First-principles data

BEEF-vdW run on trigonal Pd2CuSn2 (space group P-3m1, #164) finished: average DOS within approximately ±0.2 eV of the Fermi level = 0.277 states/eV per atom
r2SCAN run on FrAgF5 (space group C2/m), +2% biaxial strain in the (010) plane finished: atomic volume = 19.3 Å3/atom